DFT results

According to r²SCAN+rVV10, Pu1 Rb1 Se4 (P4/nbm) has a principal component of the electric field gradient at the rubidium site of -3.35 ×10²¹ V/m², a rubidium electric field gradient (EFG) asymmetry parameter of 0.00, a size of the Rb NMR quadrupolar coupling CQ of 10.8 MHz, a highest Rb NQR frequency of 5.41 MHz, a principal component of the electric field gradient at the selenium site of 53.9 ×10²¹ V/m² and a selenium electric field gradient (EFG) asymmetry parameter of 0.14.
At the r²SCAN+U level, B1 Fe1 H1 K1 O9 P2 (P2₁/c) shows a principal component of the electric field gradient at the hydrogen site of 4.28 ×10²¹ V/m², a hydrogen electric field gradient (EFG) asymmetry parameter of 0.07, a size of the H NMR quadrupolar coupling CQ of 0.296 MHz, a highest H NQR frequency of 0.227 MHz, a principal component of the electric field gradient at the boron site of -0.22 ×10²¹ V/m² and a boron electric field gradient (EFG) asymmetry parameter of 0.68.